{"formula": "Ta2SnO6", "sg": "C2/m", "case": "(110) surface, 10.6 Å film", "xc": "r2SCAN+rVV10", "VBM depth below vacuum [eV]": 7.4}
{"formula": "BaCuZnAl", "sg": "R3m, no. 160", "case": "neutral Zn-on-Cu antisite defect, 32-atom cell", "xc": "r2SCAN meta-GGA", "mean outward relaxation of the nearest neighbours around the defect [Å]": 0.027, "maximum host-atom displacement [Å]": 0.040}